Simulation summary

* Hg2I6Tl2U (space group C2/m, No. 12): r²SCAN+rVV10 energy separation to the next valence band of the same spin 0.06 eV
* Ba2CrHfO6 (space group I4/mmm, No. 139): r²SCAN+U energy separation to the next valence band of the same spin 0.00 eV
* Na3OsO4 (space group P2/c): DFT (r2SCAN) energy separation to the next valence band of the same spin 0.00 eV
* C4H16Br3CeO4 (space group P-1): r²SCAN+rVV10 energy separation to the next valence band of the same spin 0.00 eV, depth of the opposite-spin valence-band top below the VBM 2.03 eV